Simulation summary

formula & system & functional & remark & result \\
\hline
wurtzite GaN & $\mathrm{N_{i}}$-$\mathrm{Fe_{Ga}}$, charge -1, Cs symmetry, local vibrational mode: the 3rd highest of 3, in a phonon gap & RPBE at r2SCAN's lattice & its lab check passed, but had no case like this & harmonic wavenumber 459 cm-1 \\
hexagonal wurtzite GaN having Zn on 6.25% of its cation sites and compensating vacancies on 2.08% of its N sites & stress-free, one quasi-random Ga45Zn3N47 cell, single domain & HSE06 & not checked against measurements & piezoelectric constant e33 0.78 C/m²; piezoelectric constant e31 -0.39 C/m²; piezoelectric constant e15 -0.29 C/m²; piezoelectric constant e31,f of a clamped film -0.59 C/m² \\
amorphous indium gallium zinc oxide with an atomic ratio of In:Ga:Zn = 3:1:1 & O atom (bonded to 3 In and 1 Ga; 3.31 Å from the defect) at an O vacancy (charge 0; the missing O was bonded to 2 In and 2 Zn; nearest metals In at 1.8 Å, Zn at 2.0 Å, Zn at 2.1 Å, In at 2.4 Å and Zn at 3.2 Å) & LAK on r2SCAN geometries & such values missed their lab check; a learned potential made the glass & quadrupole coupling C_Q of ¹⁷O -1.06 MHz \\
reaction SiH2Cl2* → SiHCl2* + H* on Si-terminated CoSi2(111) precovered with 6.3 CH2CHCH2 per nm² & 1.12 nm² cell & optB88-vdW//rev-vdW-DF2 & the same calculation in rev-vdW-DF2 missed its lab check on clean surfaces' barriers; the surface itself rearranges; the search may have missed a lower arrangement of the layer; the barrier may be too low, as DFT didn't follow the whole path; a lower path may have been missed & activation barrier from the adsorbed reactant 2.04 eV; energy of the transition state relative to the gas-phase reactant 1.47 eV \\
gas-phase reaction HfCl3(hmds) → HfCl3 + hmds & hmds: bis(trimethylsilyl)amido & ωB97M(2)//PBE0-D3(BJ) & not checked against measurements & bond dissociation enthalpy at 298 K 489.7 kJ/mol \\
gas-phase oxidative addition Rh(C2H4)(acac) + CH3CH2I → Rh(C2H4)(C2H5)(acac)I & acac: acetylacetonate & ωB97X-D3(BJ) & - & activation entropy at 298 K and 1 bar (from separated reactants, singlet path) -189.7 J/(mol K); zero-point contribution to the activation enthalpy (from separated reactants, singlet path) 1.6 kJ/mol \\
gas-phase reaction AlH2(SiMe3) → AlH2 + SiMe3 & - & PBE0-D3(BJ) & - & Al-Si distance to the leaving ligand in the reactant 2.469 Å; total Wiberg-Mayer bond order to the leaving ligand 0.93; relaxed force constant of the bond that breaks 124 N/m; Bader charge on the leaving ligand in the reactant -0.59 e; electronic dissociation energy to unrelaxed fragments 283 kJ/mol \\
bare W(110) slab & reaction HfCp(NMe2)3 → Hf(C5H5)(NMe2)2* + NMe2* (HfCp(NMe2)3 = (cyclopentadienyl)tris(dimethylamido)hafnium) at a full inhibitor layer of ethanol (bound by EtOH → C2H5O* + ½ H2; 6.7 per nm²), less one molecule per cell,, 1.48 nm² cell & rev-vdW-DF2//r2SCAN+rVV10 & not checked against measurements; a product has no bond to the surface, and might desorb; the reference layer relaxed to a lower form & reaction energy (from the separated reactants to the adsorbed products) 1.50 eV \\